When the Fᵢ–Oᵢ center in diamond cubic Si in Fd3̄m (charge +1) is calculated with DFT (r2SCAN) (remark: such values missed their lab check; one k-point can split like atoms by about 0.3 eV; the frozen core may make Si's shifts 10 to 20% too large), the initial-state shift in Si 2p core-electron binding energy (ΔCEBE) from its perfect-crystal value, for a single atom 1.2 Å from the defect center is 1.71 eV, the initial-state shift in Si 2p core-electron binding energy (ΔCEBE) from its perfect-crystal value, for a single atom 2.3 Å from the defect center is 1.48 eV, the initial-state Si 2p core-level binding energy shift relative to the pristine crystal, averaged over 2 atoms at 2.9 Å from the defect center (lower value of 2 inequivalent site types at that distance) is 0.18 eV, the initial-state ΔEB(Si 2p) w.r.t. perfect crystal (one atom at r = 2.9 Å from defect center, higher-valued of 2 site types at this r) is 0.72 eV, the initial-state Si 2p BE shift vs. the perfect crystal (avg. of 2 atoms, 3.4 Å from defect center) is 0.40 eV and the initial-state shift in Si 2p core-electron binding energy (ΔCEBE) from its perfect-crystal value, for a single atom 3.8 Å from the defect center is 0.25 eV. We ran ωB97X-D3(BJ) on gaseous IrCl4 (name: iridium tetrachloride) and found that its distance between the central Ir atom and a coordinating Cl atom is 2.214 angstrom, its smallest Cl–Ir–Cl valence angle is 90 ° and its largest Cl–Ir–Cl bond angle is 180 °.